Calculated properties

compound	symmetry	theory	atomic volume [Å^3/atom]
ScBi₃O₄Se₂	Amm2, #38	DFT (PBE)	18.3